DFT results

Calculations on Ni substituting for Pt in PtCuPS2 (space group Cmc21) (1 in 6) with Hartree-Fock (remark: doubtful) yield a calculated largest spacing between adjacent energy levels near the Fermi level of 5.769 eV and a calculated ε(lowest unoccupied) − ε(highest occupied) of 5.769 eV.
With HSE06, we obtain for In4P3As (space group Pmm2) a calculated largest spacing between adjacent energy levels near the Fermi level of 1.062 eV and a calculated ε(lowest unoccupied) − ε(highest occupied) of 1.062 eV.
Calculations on NaBaAgSnS4 (space group I-4) with HSE06 yield a calculated largest spacing between adjacent energy levels near the Fermi level of 2.288 eV and a calculated ε(lowest unoccupied) − ε(highest occupied) of 2.288 eV.
Calculations on Si incorporated on the O sublattice in pyrite-type SnO2 (doped with 3.12% silicon) with HSE06 yield a calculated largest spacing between adjacent energy levels near the Fermi level of 1.609 eV and a calculated ε(lowest unoccupied) − ε(highest occupied) of 1.038 eV. Experiment gives undoped SnO2 (P42/mnm) a band gap of 3.62 eV (300 K).